compound; symmetry; functional; result
Pt2MnGe; Cmcm; r2SCAN; "average Bader volume of Pt 19.5 Å^3; average Bader volume of Mn 11.0 Å^3; average Bader volume of Ge 12.6 Å^3"
GaNi2ScCa; No. 44; r2SCAN; "4p orbital population per Ga atom (occupied states) 2.9; centroid of the occupied Ga 4p PDOS (EF = 0) -2.63 eV"